compound  space group  theory  result
TiNb5Mn6 intermetallic  No. 71  r2SCAN  Drude plasma energy ħΩ_p 4.81 eV; √⟨v_F²⟩ 6.46 ×10⁵ m/s; ρ0λ product 14.6 ×10⁻¹⁶ Ω m²; lowest plasma frequency ωp 4.56 eV; maximum plasma energy ħω_p 4.96 eV; electrical resistivity times electron mean free path (ρ·λ) for transport along the best axis 13.9 ×10⁻¹⁶ Ω m²
sodium phosphide (Na3P)  No. 185  HSE06  computed band gap 1.07 eV
W2Al5 intermetallic  No. 127  r2SCAN  average Bader charge of W -2.18 e; average Bader charge of Al 0.87 e
gadolinium indium bromide GdInBr6  No. 5  r²SCAN+rVV10  mean Gd Bader volume 17.0 Å³; mean In Bader volume 15.1 Å³; mean Br Bader volume 38.2 Å³
Fe4Pd15Sn intermetallic  No. 123  r2SCAN  total DOS at the Fermi energy calculated with SOC 0.41 per eV per atom
Ba2GdCmO6  No. 225  r2SCAN  average Bader charge of Ba 1.60 e; average Bader charge of Gd 2.11 e; average Bader charge of Cm 2.32 e; average Bader charge of O -1.27 e
Rb6ICl5  No. 12  r²SCAN+rVV10  hole effective mass mh* at 4° from [001] 10 m_e; hole effective mass at 4° from the normal to the bc plane 17 m_e; hole effective mass along [010] 23 m_e
rubidium strontium cobalt hydride RbSrCoH6  No. 216  r2SCAN  atomic volume 12.8 Å3/atom